First-principles data

hybrid DFT (HSE06) gives an N atom (bonded to 3 Si at 1.71 to 1.73 Å; 3.4 Å from the defect's centre; 1.9 Å into the amorphous Si4O5N2 from the interface) at an N dangling bond (backed by two Si) with added F (charge 0; 5.0 Å into the amorphous Si4O5N2 from the interface) in a stack of Si4O5N2 on Si(001) (remark: one small model of the interface) an intrinsic-atomic-orbital (IAO) charge of N (ground state) of -1.16 e.

hybrid DFT (HSE06) predicts that an N atom (bonded to 2 Si at 1.73 Å and 1 Ga at 1.94 Å; 2.6 Å from the defect's centre; 1.2 Å into the amorphous Si3N4 from the interface at the Ga face (0001) of GaN) at an N vacancy (charge 0; spin moment 1 μB; 3.4 Å into the amorphous Si3N4 from the interface at the Ga face (0001) of GaN) in a stack of Si3N4 on the polar faces of GaN (remark: one small model of the interface) has an intrinsic-atomic-orbital (IAO) charge of N (ground state) of -1.05 e.

hybrid DFT (HSE06) predicts that an N atom (bonded to 4 Ga at 1.95 to 2.00 Å; 3.1 Å from the defect's centre; 6.2 Å into the GaN from the interface at the N face (000-1) of GaN) at an N vacancy (charge 0; spin moment 1 μB; 6.2 Å into the GaN from the interface at the N face (000-1) of GaN) in a stack of commensurately strained Al0.25Ga0.75N on (0001) GaN (remark: one small model of the interface; the alloy is an ordered stand-in) has an intrinsic-atomic-orbital (IAO) charge of N (ground state) of -0.84 e.

hybrid DFT (HSE06) predicts that an N atom (bonded to 2 Si at 1.72 to 1.77 Å and 1 Sb at 2.18 Å; bonded to the added Sb; 5.1 Å into the amorphous Si3N4 from the other interface) at a Si dangling bond (backed by three N) with Sb in place of the Si (charge 0; 6.6 Å into the amorphous Si3N4 from the interface) in a stack of SiO2/Si3N4 stack (remark: one small model of the interface) has an intrinsic-atomic-orbital (IAO) charge of N (ground state) of -1.10 e.